Computed values

La1 O8 Ta2 Y1 (space group #8) by PBE → mixing enthalpy with respect to C2/m LaTaO4 and C2/m YTaO4 13.07 meV per atom